Calculated properties

InAg$_2$Ta (space group F$\bar{4}$3m); r2SCAN; formation energy from the elements 0.44 eV atom⁻¹